DFT results

r2SCAN meta-GGA run on Zn₉Pt₂La₃ (Immm, No. 71) finished: number of electrons in occupied 3d states per Zn atom = 10, band center ε_3d − E_F of occupied Zn states = -7.45 eV
r2SCAN meta-GGA run on SnIr₂Mg₄Ge (P-6m2, No. 187) finished: ħω_p (intraband, unscreened) = 4.92 eV, lowest of the three principal unscreened plasma energies = 1.90 eV, ħω of the lowest plasmon = 15.21 eV, opaque-surface solar absorptance α_sol = 49 %, luminous transmittance of a 10 nm thick film = 35 %, spectral width of the hyperbolic regime = 0.16 eV
r2SCAN meta-GGA run on Ga₃AgBa (I4mm, No. 107) finished: E_form = -0.40 eV per atom
r2SCAN meta-GGA run on GaTa₃C (Cmcm, No. 63) finished: elastic constant C11 = 328 GPa, elastic constant C12 = 224 GPa, elastic constant C13 = 177 GPa, elastic constant C22 = 289 GPa, elastic constant C23 = 144 GPa, elastic constant C33 = 419 GPa
r2SCAN+rVV10 run on C₄H₁₀CuN₂O₄ (C2/m, No. 12) finished: hole effective mass m_h* at 11° from the (100) normal = 13 m₀, effective hole mass along a direction tilted 11° from the c axis = 32 m₀, effective mass of holes in the b direction = 36 m₀
r2SCAN+rVV10 run on PaIn₂KCl₈ (P2/m, No. 10) finished: absolute value of eQV_zz/h at the indium nucleus = 214 MHz, highest zero-field quadrupole resonance frequency of the In nuclei = 34.1 MHz, EFG tensor eigenvalue V_zz for Pa = 24.7 ×10²¹ V/m², asymmetry parameter of the electric field gradient at Pa = 0.76
r2SCAN+rVV10 run on Pb₂NaCsI₆ (R3, No. 146) finished: E_form = -1.05 eV per atom
r2SCAN meta-GGA run on Fe₂Ba₂OSe₂F₂ (I4/mmm, No. 139) finished: mean Fe spin magnetic moment including the spin polarization it induces = 4 μB
r2SCAN meta-GGA run on AlW₅Ta₆ (Immm, No. 71) finished: g(E_F) = 0.63 per eV per atom
r2SCAN meta-GGA run on Zn₂P₂S₇ (C2, No. 5) finished: conduction-band density-of-states effective mass = 1.1 m₀, effective density of states in the conduction band at 300 K = 2.7e+19 cm⁻³, energy offset of the second conduction band from the first = 0.31 eV, hole effective mass = 2.0 m₀, hole DOS mass m_dh = 4.4 m₀, hole effective density of states (Nv) at 300 K = 2.3e+20 cm⁻³
r2SCAN meta-GGA run on CoMgSc₂C (P4/mmm, No. 123) finished: N_3d(E_F) of Sc in states/(eV·Sc atom) = 0.59, N_3d(E_F) of Co in states/(eV·Co atom) = 0.44, N_2p(E_F) of C in states/(eV·C atom) = 0.099
r2SCAN meta-GGA run on Ac2(CN2)NI (Cmmm) finished: Bader volume averaged over Ac sites = 24.2 Å³, Bader volume averaged over C sites = 6.9 Å³, Bader volume averaged over N sites = 18.3 Å³, Bader volume averaged over I sites = 41.7 Å³
r2SCAN meta-GGA run on PaCe₅N₆ (C2/m, No. 12) finished: Pa–N nearest-neighbor distance = 2.38 Å, Ce–N nearest-neighbor distance = 2.54 Å
r2SCAN+rVV10 shifted to the HSE06 gap run on UO₂(H₂PO₂)₂·H₂O (P2₁/c, No. 14) finished: refractive index n (λ → ∞) = 1.69, ε_inf = 2.84, index of refraction n for 589 nm light = 1.71, Δn(λ → ∞) = 0.098, birefringence Δn at 589 nm = 0.096, Abbe number = 39
r2SCAN+rVV10 shifted to the HSE06 gap run on SrAl2Te4 (I4/m) finished: refractive index n (λ → ∞) = 2.58, ε_inf = 6.66, index of refraction n for 589 nm light = 2.81, Δn(λ → ∞) = 0.174, birefringence Δn at 589 nm = 0.235, direct optical absorption onset E_onset at 1 μm⁻¹ = 3.18 eV
r2SCAN+rVV10 run on AgLaSrTe₃ (Pnma, No. 62) finished: distance to the convex hull = 14 meV/atom, cohesive energy E_c = 4.30 eV per atom, crystal density = 6.06 g cm⁻³, formation energy E_f calculated with spin–orbit coupling (SOC) = -1.480 eV per atom
r2SCAN + SOC run on orthorhombic SiP finished: spin-splitting energy ΔE (VB) = 1 meV, spin-splitting energy ΔE (CB) = 1 meV
r2SCAN meta-GGA run on SrIrPdAl2 (P4/nmm) finished: EFG tensor eigenvalue V_zz for Sr = 2.17 ×10²¹ V/m², asymmetry parameter of the electric field gradient at Sr = 0.00, absolute value of eQV_zz/h at the strontium nucleus = 16.0 MHz, highest zero-field quadrupole resonance frequency of the Sr nuclei = 2.67 MHz, EFG tensor eigenvalue V_zz for Pd = 8.39 ×10²¹ V/m², asymmetry parameter of the electric field gradient at Pd = 0.00
r2SCAN+rVV10 run on In₂Ba₃Sb₄ (Pnnm, No. 58) finished: EFG tensor eigenvalue V_zz for In = -3.83 ×10²¹ V/m², asymmetry parameter of the electric field gradient at In = 0.65, absolute value of eQV_zz/h at the indium nucleus = 71.5 MHz, highest zero-field quadrupole resonance frequency of the In nuclei = 11.5 MHz
r2SCAN meta-GGA run on MnLiH₃ (Pmmn, No. 59) finished: imaginary part of the interband dielectric function at 0.5 eV = 13, imaginary part of the interband dielectric function at 0.75 eV = 13, imaginary part of the interband dielectric function at 1 eV = 12, imaginary part of the interband dielectric function at 1.25 eV = 9.9, imaginary part of the interband dielectric function at 1.5 eV = 8.1, imaginary part of the interband dielectric function at 2 eV = 6.0
r2SCAN meta-GGA run on Rh₂CeAs₂ (P4/nmm, No. 129) finished: ħω_p (intraband, unscreened) = 2.97 eV, lowest of the three principal unscreened plasma energies = 2.31 eV, ħω of the lowest plasmon = 17.37 eV, LSPR quality factor −ε′/ε″ (λ = 633 nm) = 0.01, opaque-surface solar absorptance α_sol = 47 %, luminous transmittance of a 10 nm thick film = 31 %
r2SCAN meta-GGA run on PdRhW (Cmcm, No. 63) finished: lightness in the CIE L*a*b* color space = 82, CIELAB a* = -1, CIELAB b* = 1, CIELAB chroma C* = 2
r2SCAN+rVV10 run on Ga₂BaBr₆ (R3, No. 146) finished: electron eff. mass (ab plane) = 1.0 m₀, electron effective mass m_e* along the c direction = 3.1 m₀
r2SCAN meta-GGA run on PdRuAs (F-43m, No. 216) finished: ħω_p (intraband, unscreened) = 5.74 eV, ħω of the lowest plasmon = 12.74 eV, LSPR quality factor −ε′/ε″ (λ = 633 nm) = 0.26, opaque-surface solar absorptance α_sol = 42 %, luminous transmittance of a 10 nm thick film = 32 %, mean imaginary dielectric constant ε₂ due to interband transitions at wavelengths of 800 to 2500 nm = 23
r2SCAN meta-GGA run on CaYZnIn (P4mm) finished: elastic constant C11 = 72.1 GPa, elastic constant C12 = 33.7 GPa, elastic constant C13 = 37.7 GPa, elastic constant C33 = 73.1 GPa, elastic constant C44 = 42.8 GPa, elastic constant C66 = 46.8 GPa
r2SCAN meta-GGA run on Al₃Pd (P2₁/m, No. 11) finished: elastic constant C46 = -3.2 GPa
r2SCAN + SOC run on CaTlBrCl₂ (Cmcm, No. 63) finished: spin-splitting energy ΔE (VB) = 0.00 meV, valence-band spin-splitting coefficient α = 0.00 eV Å, spin-splitting energy ΔE (CB) = 0.00 meV, CB spin-splitting coefficient α = 0.00 eV Å
r2SCAN meta-GGA run on ZrAuAl (P63mc) finished: g(E_F) = 0.26 per eV per atom
r2SCAN+rVV10 run on C₁₂H₄Cl₄S₄ (P2₁/c, No. 14) finished: C–H nearest-neighbor distance = 1.08 Å, shortest C–C distance = 1.38 Å, C–Cl nearest-neighbor distance = 1.73 Å, C–S nearest-neighbor distance = 1.77 Å
r2SCAN meta-GGA run on IrNiW (Imm2, No. 44) finished: real part of the dielectric function at 633 nm = 6.3, optical dielectric constant (imaginary part, 633 nm) = 36
r2SCAN meta-GGA run on InPtLa (Pnma, No. 62) finished: imaginary part of the interband dielectric function at 3 eV = 12, imaginary part of the interband dielectric function at 5 eV = 8.0
r2SCAN meta-GGA run on Ir₂Y₂Si (C2/c, No. 15) finished: bulk elastic modulus = 131 GPa